First-principles data

LaSi2P6 [#36] / r²SCAN / E_form -0.57 eV per atom
SrMg4Ag [Pmma] / r²SCAN / E_form -0.13 eV per atom